First-principles data

HSE run on BaAuZn2Ge [I4mm], neutral Zn-on-Ge antisite, 25-atom cell, from the pure elements (remark: doubtful: it includes the strain energy of another functional's geometry) finished: defect formation energy = 0.8 eV